DFT results

NO adsorbed on Ru(0001), with a full layer of H in fcc hollows, coverage 0.99 per nm², intact by r2SCAN+rVV10 (remark: a bond of the surface opens) -> shortest bond from adsorbate N to surface Ru 2.04 Å, largest change in N-O bond length on adsorption 0.057 Å
the gas-phase reaction [Ga(OEt)3]2 → 2 Ga(OEt)3 by a collision-limit estimate on PBE0-D3(BJ) (remark: not checked against measurements) -> log10 of an upper bound on the high-pressure rate constant in s⁻¹ (200 °C) -2.6, log10 of an upper bound on the high-pressure rate constant in s⁻¹ (300 °C) 1.3, log10 of an upper bound on the high-pressure rate constant in s⁻¹ (400 °C) 4.0
α-cristobalite SiO2(101) with 4.9 single silanols per nm², reaction O-SiHCl2* + H2O + H2O → O-SiHCl(OH)* + HCl + H2O (co-reactant's ligand exchange; following O-H* + SiHCl3 → O-SiHCl2* + HCl; the grafted Si is bonded to one O of the surface), 1.63 nm² cell by r2SCAN+rVV10 (remark: this method missed its lab check on barriers; a higher saddle may lie on the way) -> activation barrier (from the adsorbed state) 0.61 eV, transition-state energy (relative to the separated reactants) -0.75 eV, reverse barrier (from the adsorbed products) 0.48 eV, overall barrier (largest rise from any state to a later one, desorption included) 1.00 eV
heazlewoodite-type trinickel diselenide, r2SCAN-optimized geometry by HSE06 + Boltzmann transport with a constant mean free path (remark: the same calculation in r2SCAN missed its lab check) -> apparent carrier density from the size of the mean Hall coefficient at 295 K 4.10 ×10²² cm⁻³, Hall mobility at 295 K per nm of mean free path 0.944 cm²/(V s)
clean (111) surface of copper, Cl atom (bonded to 3 Cu of the surface) of reacted POCl3 (split into Cl2OP (on Cu) and Cl (on Cu)), at a coverage of 1.14/nm² by r2SCAN ΔSCF on r2SCAN+rVV10 geometries (remark: not checked against measurements; other products may be lower) -> core-level Cl 2p3/2 binding-energy shift (relative to Cl bonded to P in gaseous POCl3, after adding the adsorbate-free surface's work function) -4.07 eV, initial-state part of the Cl 2p3/2 shift (relative to Cl bonded to P in gaseous POCl3, after adding the adsorbate-free surface's work function) -0.89 eV, final-state (screening) part of the Cl 2p3/2 shift (relative to Cl bonded to P in gaseous POCl3, after adding the adsorbate-free surface's work function) -3.18 eV
gaseous MoF5(NCO), name: pentafluoro(isocyanato)molybdenum by ωB97M-V//ωB97X-D3(BJ) (remark: not checked against measurements) -> vertical ionization energy 12.29 eV, adiabatic ionization energy 11.12 eV, vertical electron affinity 3.89 eV
AlH2(acac) adsorbed on Al-terminated θ-CuAl2(001), acac: acetylacetonate by RPBE//rev-vdW-DF2 (remark: the same calculation in rev-vdW-DF2 missed its lab check; the surface itself rearranges) -> adsorption energy (negative if bound) -0.73 eV, formation energy (against Al(s), CH4(g), H2O(g) and H2(g)) 4.45 eV
Al-for-Si substitution in the W(110)/a-SiO2/W(110) stack (excess O: 1.8 nm⁻²), site in the amorphous SiO2 film with 4 O bonds, 3.0 Å from the electrode's outermost plane at interface 1, 8.8×10¹³ cm⁻² by LAK (remark: one site in one model; includes another atom's leaving its site; includes a wider rearrangement of the stack; another form of the defect shifts it differently; only its sign was checked against measurements) -> shift of the electron barrier (positive if the effective work function rises) 0.38 eV